Simulation summary

When InBNP [Pmm2] is calculated with vdW-DF-C09, the density of states within about 0.2 eV of the Fermi level is 0.299 states/eV per atom. When Au2 Ni3 Sn2 [C2/m] ([001] axis strained uniaxially by -1.5%) is calculated with PBE, the density of states within about 0.2 eV of the Fermi level is 0.689 states/eV per atom, the energy relative to the unstrained cell is 1.271 meV/atom and the uniaxial stress, positive in tension is -1.404 GPa. We ran r2SCAN on Be3 Mn1 [Pm-3m] and found that its density of states within about 0.2 eV of the Fermi level is 0.321 states/eV per atom, its mean Fermi velocity is 4.951 10⁵ m/s, its spin polarisation near the Fermi level is 16.14 % and its largest spin moment on one atom is 1.674 μB. We ran SCC-DFTB (tight binding) on Si-II and found that its density of states within about 0.2 eV of the Fermi level is 0.403 states/eV per atom, its mean Fermi velocity is 10.90 10⁵ m/s, its shear modulus (Hill average) is 82.29 GPa, its Young's modulus (Hill average) is 208.0 GPa, its energy relative to the Cmcm structure is 278.9 meV/atom and its Poisson's ratio (Hill average) is 0.264. Measurements on Si (Fd-3m) find a Young's modulus of 161 GPa (polycrystal, polysilicon) and a Poisson's ratio of 0.28 (298 K). Measurements on Si (phase not stated) find a shear modulus of 66.5 GPa (isotropic average). We ran WC on In1 N4 Sc1 Zr2 [Cmmm] and found that its density of states within about 0.2 eV of the Fermi level is 0.238 states/eV per atom. When C1 Mo3 N3 Ti1 [P3m1] ((0001)-plane biaxial strain: +1.6%) is calculated with PBEsol, the density of states within about 0.2 eV of the Fermi level is 0.330 states/eV per atom, the energy relative to the unstrained cell is 11.02 meV/atom and the mean in-plane stress, positive in tension is 11.01 GPa. We ran PBEsol on antiperovskite Fe2Ni2N [P4/mmm] and found that its density of states within about 0.2 eV of the Fermi level is 0.913 states/eV per atom, its spin polarisation near the Fermi level is -64.67 % and its largest spin moment on one atom is 3.061 μB. When CsCl-type AgCd is calculated with revPBE, the density of states within about 0.2 eV of the Fermi level is 0.262 states/eV per atom and the mean Fermi velocity is 15.41 10⁵ m/s. We ran optB88-vdW on As1 Ta1 [P-6m2] and found that its density of states within about 0.2 eV of the Fermi level is 0.154 states/eV per atom, its mean Fermi velocity is 3.412 10⁵ m/s, its shear modulus (Hill average) is 103.1 GPa, its Young's modulus (Hill average) is 256.6 GPa, its elastic constant C11 is 236.8 GPa and its elastic constant C12 is 97.52 GPa. We ran PBE on C3 Nb4 W2 [C2/m] and found that its density of states within about 0.2 eV of the Fermi level is 0.421 states/eV per atom. When As2 Cd1 Si1 [P3m1] (under 3 GPa) is calculated with PBEsol, the density of states within about 0.2 eV of the Fermi level is 0.346 states/eV per atom and the mean Fermi velocity is 4.528 10⁵ m/s. When Fe2 Mn1 Pd3 [P4/mmm] (applied [001]–[100] shear of +4.5%) is calculated with WC, the density of states within about 0.2 eV of the Fermi level is 0.730 states/eV per atom, the spin polarisation near the Fermi level is -60.53 % and the largest spin moment on one atom is 3.814 μB. When TiMoIr3Co3 [P-4m2] (-1% biaxial strain in the (001) plane) is calculated with PBE, the density of states within about 0.2 eV of the Fermi level is 0.688 states/eV per atom, the energy relative to the unstrained cell is 4.031 meV/atom and the mean in-plane stress, positive in tension is -4.811 GPa. When ordered Ta0.5Nb0.5B [R-3m] (using the TaWB2 cell parameters) is calculated with PBE, the density of states within about 0.2 eV of the Fermi level is 0.191 states/eV per atom and the mean Fermi velocity is 6.225 10⁵ m/s. We ran r2SCAN on SnSiGe2 [R3m] (-3% biaxial strain in the (0001) plane, other dimensions held) and found that its density of states within about 0.2 eV of the Fermi level is 0.070 states/eV per atom. When Cl6 Ti1 V1 [P-31m] is calculated with PBE+D3(BJ), the density of states within about 0.2 eV of the Fermi level is 0.655 states/eV per atom, the spin polarisation near the Fermi level is 72.16 % and the largest spin moment on one atom is 1.848 μB. When Ni1 Si2 Zr1 [Pmn21] is calculated with AM05, the density of states within about 0.2 eV of the Fermi level is 0.287 states/eV per atom. When Si4 Ti3 V1 [Pmmm] ([100] axis strained uniaxially by +2.4%) is calculated with r2SCAN, the density of states within about 0.2 eV of the Fermi level is 0.603 states/eV per atom. When Mn1 Ni6 V1 [Pmm2] is calculated with PBEsol, the density of states within about 0.2 eV of the Fermi level is 0.855 states/eV per atom, the spin polarisation near the Fermi level is 6.41 % and the largest spin moment on one atom is 2.867 μB. We ran PBE on Mn1 S2 [Pnnm] (remark: doubtful) and found that its density of states within about 0.2 eV of the Fermi level is 0.237 states/eV per atom. When Zn2PbBi [Pm] is calculated with PBE, the density of states within about 0.2 eV of the Fermi level is 0.412 states/eV per atom and the mean Fermi velocity is 9.398 10⁵ m/s. When Se4 Sn1 Zr1 [P2/m] (using the TiSnSe4 cell parameters) is calculated with PBEsol, the density of states within about 0.2 eV of the Fermi level is 0.248 states/eV per atom. When PbReS2Se2 [P3m1] is calculated with r2SCAN+rVV10, the density of states within about 0.2 eV of the Fermi level is 0.721 states/eV per atom. When Co2 Pt1 Si6 [P-3m1] is calculated with r2SCAN, the density of states within about 0.2 eV of the Fermi level is 0.241 states/eV per atom.